Simulation summary

Q: What does DD-RSH-CAM give for interstitial Cl in beta-Ga2O3 (C2/m, No. 12) (remark: a lower state may be missing; this method missed its lab check)?
A: The maximum stable charge state, q_max is 1 e and the minimum stable charge q_min is -1 e.

Q: What does r2SCAN with HSE06 band edges give for a substitutional B impurity at the O site in bixbyite In2O3 (Ia-3, No. 206)?
A: The maximum stable charge state, q_max is 5 e and the minimum stable charge q_min is 0.00 e.

Task: estimate the r2SCAN with HSE06 band edges result for a substitutional Ag impurity at the Al site in indium aluminum phosphide (InAl3P4) (P-43m, No. 215) (alloy with an ordered atomic arrangement) (remark: a further charge may be stable).
Answer: maximum stable charge state, q_max 1 e and minimum stable charge q_min -2 e

Q: What does DD-RSH-CAM give for Sb on C's site in B4C (Cm) (on the 2a site with 6 B neighbours at a mean 1.74 Å) (remark: this method missed its lab check)?
A: The maximum stable charge state, q_max is 1 e and the minimum stable charge q_min is -1 e.